Computed values

* diamond cubic Si (space group Fd-3m), Au on Si's site next to Se on Si's site, charge +2, spin 1/2, about Cs symmetry, nucleus: Si with 4 Si at 2.35 to 2.36 Å, 3.74 Å from the atom with the most spin: DD-PBE0 on HSE06 geometries (remark: the isotropic part lacks core polarization) Fermi-contact hyperfine coupling a for silicon-29 -8.82 MHz, anisotropic part b of the silicon-29 hyperfine interaction (where A∥ = a + 2b) -3.30 MHz
* beta-N₄Si₃, Ir interstitial, charge +2, spin 1/2, about Ci symmetry, nucleus: Si with 4 N at 1.72 to 1.81 Å, 3.45 Å from the atom with the most spin, mean of 2 alike: r2SCAN on HSE06 geometries (remark: the isotropic part lacks core polarization) Fermi-contact hyperfine coupling a for silicon-29 1.74 MHz, anisotropic part b of the silicon-29 hyperfine interaction (where A∥ = a + 2b) -0.31 MHz
* 4H-SiC (space group P63mc), B on C's site next to Si on C's site, 4H polytype, charge 0, spin 1/2, on the quasi-cubic site of C and the quasi-cubic site of C, about C1 symmetry, nucleus: Si with 2 C at 1.85 Å, 1 B at 1.92 Å and 1 Si at 2.19 Å, 1.92 Å from the atom with the most spin: PBEsol on HSE06 geometries (remark: the isotropic part lacks core polarization) Fermi-contact hyperfine coupling a for silicon-29 -8.01 MHz, anisotropic part b of the silicon-29 hyperfine interaction (where A∥ = a + 2b) -18.7 MHz
* zircon-type HfO₄Si, H–Y complex (Hᵢ–Y_Hf), charge +1, spin 1/2, about C1 symmetry, nucleus: Si with 4 O at 1.60 to 1.68 Å, 1.68 Å from the atom with the most spin: DD-PBE0 on HSE06 geometries (remark: the isotropic part lacks core polarization) Fermi-contact hyperfine coupling a for silicon-29 22.2 MHz, anisotropic part b of the silicon-29 hyperfine interaction (where A∥ = a + 2b) -0.76 MHz